First-principles data

β-SnSe (Cmcm); HSE06@PBE; computed E_gap: 0.54 eV [experimental value: SnSe (phase not stated): band gap 0.9 eV (indirect, bulk)]
α-gallium(III) oxide (R-3c); PBEsol; computed E_gap: 2.35 eV [experimental value: band gap 5.1 eV (α, corundum)]
LaOBiS₂, two-dimensional (2D) nanosheet, biaxial in-plane strain ε = +2%; RPBE; computed E_gap: 0.95 eV
Li₄TiCO₆ (C2), (001) plane strained biaxially by -2%; LDA; computed E_gap: 4.22 eV
Zr₃Co₃Ge₂Si (P-6); RPBE; computed E_gap: 0.00 eV
ordered Ga₀.₇₅Al₀.₂₅As (P3m1), ε_[0001] = -0.75%, uniaxial; GW (G₀W₀@PBE); computed E_gap: 1.33 eV [experimental value: Ga0.75Al0.25As (alloy, F-43m): band gap 1.81 eV (film, 300 K, direct, reflectivity)]
K5Sr2Sb3 (I4/mmm); PBE0; computed E_gap: 1.68 eV
gallium vanadate (GaVO₄) (P-42₁m); GW (G₀W₀@PBEsol); computed E_gap: 1.94 eV
CuTiPSb (P3m1), at 2 GPa; LDA; computed E_gap: 0.00 eV
ZrSiS₄ (Cmmm); PW91; computed E_gap: 0.00 eV
Sc3MnBC3 (Cm); PBE; computed E_gap: 0.00 eV
TiMoCN (P3m1), -1% uniaxial strain along [1-100]; LDA; computed E_gap: 0.00 eV